Simulation summary

r2SCAN+rVV10 run on Al3Ru2 [I4/mmm], Li atom occupying a Ru lattice site (LiRu), 5.56% Li finished: electronic DOS in a window of about ±0.4 eV centered on the Fermi energy = 0.271 states/eV per atom
r2SCAN run on PtTi3C2 [P63/mmc] finished: electronic DOS in a window of about ±0.4 eV centered on the Fermi energy = 0.521 states/eV per atom
r2SCAN+SOC run on SnSi7GeC [Cm] finished: electronic DOS in a window of about ±0.4 eV centered on the Fermi energy = 0.083 states/eV per atom
HSE06 run on PtIrYSi2 [P4/nmm], neutral Pt on the Ir site (PtIr), 40-atom cell finished: electronic DOS in a window of about ±0.4 eV centered on the Fermi energy = 0.260 states/eV per atom
r2SCAN run on InMgBa4 [P4/mmm], neutral Mg on the Ba site (MgBa) (13-fold site), 24-atom cell finished: electronic DOS in a window of about ±0.4 eV centered on the Fermi energy = 0.967 states/eV per atom
r2SCAN run on Cu3Ni [C2/m], neutral Cu vacancy (VCu) (site 1 of 3), 32-atom cell (remark: doubtful: the average over energy may be far from the value at the Fermi level itself, and can even change the other way) finished: electronic DOS in a window of about ±0.4 eV centered on the Fermi energy = 0.565 states/eV per atom
r2SCAN run on Al4Ni2PtRu [P4/mmm], neutral Pt on the Al site (PtAl), 32-atom cell finished: electronic DOS in a window of about ±0.4 eV centered on the Fermi energy = 0.362 states/eV per atom
mBEEF run on Ti7HfC4N4 [R3m], Bi atom occupying a Ti lattice site (BiTi) (site 6 of 7), 4.76% Bi finished: electronic DOS in a window of about ±0.4 eV centered on the Fermi energy = 0.282 states/eV per atom
AM05 run on TaTiGe [P31m], neutral Ta vacancy (VTa), 27-atom cell finished: electronic DOS in a window of about ±0.4 eV centered on the Fermi energy = 0.624 states/eV per atom
LDA run on antiperovskite InNi3N, Cd atom occupying an In lattice site (CdIn), 1 in 8 finished: electronic DOS in a window of about ±0.4 eV centered on the Fermi energy = 0.522 states/eV per atom
r2SCAN+rVV10 run on GePTe3 [P21/m] finished: electronic DOS in a window of about ±0.4 eV centered on the Fermi energy = 0.413 states/eV per atom
r2SCAN run on ZnAu2Pt [P4mm] finished: electronic DOS in a window of about ±0.4 eV centered on the Fermi energy = 0.284 states/eV per atom